Compound	Symmetry	Functional	Result	observed
monoclinic HfZrTi₂O₈	Cm, No. 8	r2SCAN	lowest zone-centre optic mode frequency (negative when imaginary) 98.28 cm-1; ε∞ (isotropic average) 4.499; static refractive index n(0) averaged over directions 2.121	-
BP	P-6m2	r2SCAN+rVV10	calculated energy gap 0.8 eV	BP (F-43m): band gap = 2.0 eV (298 K)
SnGe	F-43m	PET-OMAD-S (machine-learned potential)	G_Hill 25.38 GPa; Hill-averaged Young's modulus 64.97 GPa; relative energy vs. the P3m1 polymorph -36.31 meV atom⁻¹; ν (Hill average) 0.280; calculated Vickers hardness (empirical relation) 3.832 GPa; isotropic aggregate VP 3.861 km s⁻¹	-
trigonal Au₇In₃Sn₂Bi₃	P3m1, No. 156	PET-MAD-S 1.6 (machine-learned potential)	formation energy per atom 0.0 eV/atom	-